Computed values

vdW-DF3-opt2 run on Sc2Se3 in Pnma finished: formation energy per atom = -1.68 eV/atom
DFT (LDA) run on Ti3NbFe in C2/m (remark: doubtful: it includes the strain energy of another functional's geometry) finished: formation energy per atom = -0.14 eV/atom
r2SCAN+rVV10 run on PbHgTe2 in P4/mmm (remark: doubtful: it includes the strain energy of another functional's geometry) finished: formation energy per atom = -0.05 eV/atom
DFT-PBEsol run on GaBPAs in Pmm2 finished: formation energy per atom = -0.09 eV/atom
WC run on RuFe2ZnC in P4/mmm finished: formation energy per atom = 0.02 eV/atom
BEEF-vdW run on HfV2C2 in R-3m finished: formation energy per atom = -0.58 eV/atom
r2SCAN+rVV10 run on Ni2BrCl3 in P1, P1 atomic arrangement with 36% mixed pairs finished: formation energy per atom = -0.70 eV/atom
DFT-PBEsol run on CaZrPb2O6 in F-43m finished: formation energy per atom = -2.06 eV/atom
SevenNet-l3i5 (machine-learned potential) run on Y5As in R-3m finished: formation energy per atom = -0.45 eV/atom
PET-MAD-S 1.6 (machine-learned potential) run on Sr2PdGa3 in P-6m2 finished: formation energy per atom = -0.68 eV/atom
r2SCAN+SOC run on Cd2SnS3 in C2/c (remark: doubtful: it includes the strain energy of another functional's geometry) finished: formation energy per atom = -0.62 eV/atom
DFT (LDA) run on Pt2NiPdTe8 in P-1 (remark: doubtful: it includes the strain energy of another functional's geometry) finished: formation energy per atom = -0.24 eV/atom
vdW-DF-C09 run on SrMgZrVO6 in F-43m (remark: doubtful: it includes the strain energy of another functional's geometry) finished: formation energy per atom = -3.00 eV/atom
SevenNet-0 (machine-learned potential) run on CoCu2Ti4 in R-3m finished: formation energy per atom = -0.07 eV/atom
DFT (LDA) run on CsVI6 in F-43m finished: formation energy per atom = -1.24 eV/atom
N12 run on Zr2V4Mo2Si3Ge in C2 finished: formation energy per atom = -0.51 eV/atom